With DFT-PBE, we obtain for PbCdSSe (R3m) an enthalpy of formation of -0.51 eV atom⁻¹.
With DFT-PBEsol, we obtain for HfNb$_{3}$O$_{8}$ (Cmmm) a first-shell Nb bond distance (max.) of 2.068 angstrom.
With DFT-PBEsol, we obtain for ZrTiSi2 (P21/m) (+0.5% biaxial strain in the (010) plane) a density of states within about 0.2 eV of the Fermi energy of 0.320 states/eV per atom.
With DFT-PBE, we obtain for Cd$_{3}$Ga$_{2}$SnO$_{8}$ (Cm) (-2% isotropic strain within the (100) plane) a computed E$_{g}$ of 0.39 eV.
With DFT-r2SCAN, we obtain for Hf2GeO6 (P-3m1) a V/N of 10.2 Å³ per atom.
Calculations on Sn4C3Ge (P3m1) with rev-vdW-DF2 yield a length of lattice vector a of 3.708 angstrom, a c-axis length of 12.77 angstrom, a density ρ of 6.375 g/cc, an average nearest-neighbour interatomic distance of 2.260 angstrom, a min. C–1NN distance of 2.203 angstrom and a first-shell C bond distance (max.) of 2.250 angstrom.
With GFN1-xTB (tight binding), we obtain for AlB$_{5}$N$_{4}$P$_{2}$ (Cm) (P = 4 GPa) a V/N of 11.2 Å³ per atom.
Calculations on Au$_{7}$Cu$_{3}$ (C2) ((100) in-plane biaxial strain of +3%, no out-of-plane cell relaxation) with EAM (force field) yield an E$_{strain}$ of 29.57 meV atom⁻¹ and a half-trace of the in-plane stress tensor (compression negative) of 9.041 GPa.
With HSE06@PBE, we obtain for Na$_{4}$Mg$_{2}$SeS$_{3}$ (Amm2) a computed E$_{g}$ of 3.40 eV.
Calculations on L12 Fe$_{3}$Ga (-0.8% axial strain in the [001] direction) with DFT (LDA) yield a density of states within about 0.2 eV of the Fermi energy of 0.761 states/eV per atom, a spin polarisation of the electronic states near the Fermi level of 6.40 %, a largest single-site spin moment (m$_{max}$) of 2.137 μ_B, an E$_{strain}$ of 0.186 meV atom⁻¹ and a uniaxial stress (tension positive) of -0.548 GPa. As measured, unstrained Fe3Ga (Fm-3m) has an ordered moment of 2.18 μB (for Fe, 298 K, site D).
Calculations on SiSn (Pmma) (-0.75% isotropic strain within the (001) plane) with GFN1-xTB (tight binding) yield a minimum optical phonon frequency ω$_{min}$ at the Γ point (imaginary modes negative) of 13.64 1/cm.
Calculations on ScAlN$_{2}$ (P3m1) with DFT-PBE yield a V/N of 12.6 Å³ per atom.